Calculated properties

one-shot HSE06 on r²SCAN+rVV10 orbitals and geometries gives a freestanding HfO2 membrane with (001) faces and 8 cation layers, derived from the tetragonal P42/nmc polymorph (hkl in the 3.6 × 3.6 × 5.2 Å cell setting, O → 2 F substitution at a coverage of 2 per 25 Å² on each surface) (remark: this method missed its lab check; it may have no barrier to the lower form; only metastable; the k-mesh can miss a band edge) an ionisation energy (from the bulk band edge, mean of both faces) of 9.49 eV. one-shot HSE06 on r²SCAN+rVV10 orbitals and geometries gives a freestanding (001)-oriented monoclinic HfO2 (P21/c) thin film with a thickness of 6 cation layers (Ba-doped on Hf sites in a 2×1 cell, 1 Ba and 1 O vacancy per 53 Å² cell, bare, dopants in the middle layers) (remark: not checked against measurements; the k-mesh can miss a band edge) an ionisation energy (face with the higher vacuum level) of 8.16 eV, an ionisation energy (face with the lower vacuum level) of 8.05 eV, an electron affinity (face with the higher vacuum level) of 2.87 eV, an electron affinity (face with the lower vacuum level) of 2.76 eV and a theoretical band gap (counting any surface states) of 5.29 eV. one-shot HSE06 on r²SCAN+rVV10 orbitals and geometries predicts that a freestanding corundum-type Al2O3 (α phase, R-3c) nanosheet with (0001) faces and a thickness of 7 cation layers (indexed on a 4.8 × 4.8 × 13.0 Å cell, 2×2 cell, bare, doped with 2 N for O and 1 O vacancy per 78 Å² cell, dopants in the outermost cation layer) (remark: not checked against measurements; the k-mesh can miss a band edge) has an ionisation energy (face near the dopants) of 5.89 eV, an ionisation energy (far face) of 5.29 eV, an electron affinity (face near the dopants) of 1.93 eV, an electron affinity (far face) of 1.34 eV and a theoretical band gap (counting any surface states) of 3.95 eV. r²SCAN+rVV10 gives a freestanding (111)-oriented monoclinic HfO2 (P21/c) thin film with a thickness of 6 cation layers (adsorbate-free, 2 Y substituted for Hf and 1 O removed per 49 Å² cell, Y at the film center) (remark: not checked against measurements; the k-mesh can miss a band edge) an ionisation energy (face with the higher vacuum level) of 7.17 eV, an ionisation energy (face with the lower vacuum level) of 6.93 eV, an electron affinity (face with the higher vacuum level) of 3.17 eV, an electron affinity (face with the lower vacuum level) of 2.93 eV and a theoretical band gap (counting any surface states) of 4.01 eV.